WN (Pm-3m), hydrogen trapped by the nitrogen vacancy, H next to 4 W
functional: r2SCAN meta-GGA
smallest ħω of the three localized H modes in a rigid host lattice: 102 meV
energy quantum of the second-highest of the three localised hydrogen vibrations with the host held fixed: 111 meV
highest of the three localised-mode energies of hydrogen (frozen host): 111 meV

Pca2_1 Hf0.5Zr0.5O2:(Gd,Ce) with 12.5% Gd and 6.25% Ce on the cation sublattice and 3.12% charge-compensating V_O on the O sublattice, stress-free, one quasi-random Hf13Zr13Gd4Ce2O62 cell, uniform polarization reversal with oxygen crossing the cation planes, through Pbcm
functional: r²SCAN+rVV10
remark: not checked against measurements; the polar phase is strongly distorted; a more distorted form of the stress-free polar phase is lower
polarization reversal barrier: 132.6 meV per formula unit
ΔE(reversed − initial), same dopant site occupancy: 59.1 meV per formula unit
Ps = ΔP/2 along the c axis: 75.5 μC/cm²

interstitial H in amorphous In-Ga-Zn oxide (In:Ga:Zn = 1:1:2), mean over 3 sites with 1 Ga + 1 Zn around the hydroxyl's O, Fermi level at the conduction band minimum, against ½H2
functional: HSE06 hybrid DFT
remark: a learned potential made the glass; not checked against measurements
formation energy of the defect in the +1 charge state: -0.77 eV

C-type Y2O3, Hf_Y defect, in its lowest form at each charge
functional: HSE06 hybrid DFT
remark: the supercell may bias an open shell's anisotropy; not checked against measurements
formation energy change ΔE_form of the defect in charge state 0 for a -1.5% hydrostatic change in cell volume: -70 meV
formation energy change ΔE_form of the defect in charge state 0 for a +1.5% hydrostatic change in cell volume: 66 meV
strain-induced change in formation energy of the defect in charge state 0, most favourable orientation, (001) biaxial strain of -2%: -91 meV
strain-induced change in formation energy of the defect in charge state 0, most favourable orientation, (001) biaxial strain of +2%: 92 meV
strain-induced shift in formation energy for the lowest-energy defect orientation, uniaxial stress along [110], -1% strain, q = 0: -40 meV
strain-induced shift in formation energy for the lowest-energy defect orientation, uniaxial stress along [110], +1% strain, q = 0: -2 meV

polar Pca2₁ phase of Hf0.5Zr0.5O2 with 18.8 cat.% Er and compensating vacancies on 4.69% of O sites, stress-free, one quasi-random Hf13Zr13Er6O61 cell, single domain, axis 1 the long one and 3 along the polarization as counted from fluorite
functional: r²SCAN+rVV10
remark: the polar phase is strongly distorted; a more distorted form of the stress-free polar phase is lower
unrelaxed-ion elastic constant C33: 423 GPa

ZrO2 in the tetragonal P42/nmc structure with Sc replacing 6.25% of the cations and F replacing 3.12% of the anions, stress-free, one quasi-random Zr30Sc2O62F2 cell
functional: DFT-LDA
remark: not checked against measurements
average ion-clamped dielectric constant ε∞: 5.48

SiMe3(OMe) adsorbed on bare Mo(110), coverage 0.89 per nm², intact
functional: rev-vdW-DF2
remark: the same calculation in r2SCAN+rVV10 missed its lab check
Ead (negative values indicate attraction to the surface): -0.85 eV

Al2Ti (Cmmm), Al_i defect, Al-Al dumbbell on Al's site, oriented about ⟨100⟩, with the a axis shorter than b
functional: r²SCAN + dilute-defect thermodynamics
remark: not checked against measurements; uses lower magnetic states in which it wasn't relaxed
Arrhenius formation energy at 300 °C at exact stoichiometry: 3.86 eV
effective formation energy at 300 °C with 0.2 at.% excess Al: 3.47 eV
effective formation energy at 300 °C with 0.2 at.% excess Ti: 4.25 eV

CH3C(O)O on Rh(211)
functional: rev-vdW-DF2
remark: this method missed its lab check
energy of formation from CH4(g), H2O(g) and H2(g): 1.01 eV

RhAl (Pm-3m), isolated [110] wire in vacuum, 0.8 nm in diameter,, 16 atoms per repeat, as Al8Rh8
functional: RPBE on rescaled r²SCAN geometries
remark: not checked against measurements
excess energy with respect to bulk at 0 K: 0.908 eV per atom
excess energy per unit nominal surface area at 0 K: 2.14 J m-2

clean Cu(111), reaction RuO4 → RuO3* + O* at a full inhibitor layer of butylphosphonic acid (bound by BuPO3H2 → PC4H10O3* + ½ H2; 5.4 per nm²), less one molecule per cell,, 1.48 nm² cell
functional: rev-vdW-DF2//r²SCAN+rVV10
remark: not checked against measurements; from a constrained structure, not a true saddle; the inhibitors move aside, over an unknown barrier; the reference layer relaxed to a lower form; the top may be a constrained point on the way into the layer
transition-state energy relative to the separated reactants: 0.17 eV
change in transition-state energy due to the inhibitor (inhibited − uninhibited, most favorable site on each): 1.97 eV

clean Ru(0001), reaction [C4H8S]H* + RuO4 → [C4H8S]ORuO2(OH)* at a full inhibitor layer of butanethiol (bound by BuSH → C4H9S* + ½ H2; 5.7 per nm²), 1.57 nm² cell, gas at 10 Pa
functional: transition-state theory on optB88-vdW//r²SCAN+rVV10
remark: not checked against measurements; each molecule is taken to wait as the bound ion; the adsorbed precursor is ionized, so this holds only at about one per cell; with estimated vibrations
Arrhenius activation energy at 250 °C, relative to the adsorbed state: 1.28 eV
base-10 logarithm of the unimolecular rate constant from the adsorbed state in s⁻¹ at 250 °C: -0.9